r²SCAN+rVV10 predicts that C₃Nb₂Zr₂ in No. 166 has an intermediate-to-maximum principal plasma frequency ratio of 1, a solar absorptance α_s (flat surface) of 47 %, a luminous transmittance in daylight (10 nm film) of 27 %, a plasmonic figure of merit −ε′/ε″ at 633 nm of 0.00, a power reflection coefficient at 633 nm of 49 % and a polarization contrast in reflectance at 633 nm of 4 points.

r²SCAN gives B₃C₄Tm₄ in No. 2 an intermediate-to-maximum principal plasma frequency ratio of 0.90, a solar absorptance α_s (flat surface) of 61 %, a luminous transmittance in daylight (10 nm film) of 47 %, a plasmonic figure of merit −ε′/ε″ at 633 nm of 0.00, a power reflection coefficient at 633 nm of 31 % and a polarization contrast in reflectance at 633 nm of 18 points.

r²SCAN predicts that AlMg₄Sc₃ in No. 71 has an intermediate-to-maximum principal plasma frequency ratio of 0.93, a solar absorptance α_s (flat surface) of 36 %, a luminous transmittance in daylight (10 nm film) of 26 %, a plasmonic figure of merit −ε′/ε″ at 633 nm of 0.58, a power reflection coefficient at 633 nm of 68 % and a polarization contrast in reflectance at 633 nm of 3 points.

r²SCAN predicts that Al₁₃Pd₂ in No. 87 has an intermediate-to-maximum principal plasma frequency ratio of 0.96, a solar absorptance α_s (flat surface) of 18 %, a luminous transmittance in daylight (10 nm film) of 11 %, a plasmonic figure of merit −ε′/ε″ at 633 nm of 1.10, a power reflection coefficient at 633 nm of 81 % and a polarization contrast in reflectance at 633 nm of 2 points.

r²SCAN+rVV10 predicts that PdSe₂ in No. 15 (remark: only rough, in a semimetal) has an intermediate-to-maximum principal plasma frequency ratio of 0.69.

r²SCAN gives Ga₃La₃Ni₂ in No. 63 an intermediate-to-maximum principal plasma frequency ratio of 0.75, a solar absorptance α_s (flat surface) of 39 %, a luminous transmittance in daylight (10 nm film) of 25 %, a plasmonic figure of merit −ε′/ε″ at 633 nm of 0.14, a power reflection coefficient at 633 nm of 56 % and a polarization contrast in reflectance at 633 nm of 6 points.

r²SCAN gives Au₂In₅Mg₄ in No. 10 an intermediate-to-maximum principal plasma frequency ratio of 0.82, a solar absorptance α_s (flat surface) of 16 %, a luminous transmittance in daylight (10 nm film) of 18 %, a plasmonic figure of merit −ε′/ε″ at 633 nm of 1.73, a power reflection coefficient at 633 nm of 85 % and a polarization contrast in reflectance at 633 nm of 4 points.

r²SCAN gives α-Co₂Si an intermediate-to-maximum principal plasma frequency ratio of 0.76, a solar absorptance α_s (flat surface) of 42 %, a luminous transmittance in daylight (200 nm film) of 0.00 %, a plasmonic figure of merit −ε′/ε″ at 555 nm of 0.13, a power reflection coefficient at 555 nm of 56 % and a polarization contrast in reflectance at 555 nm of 4 points.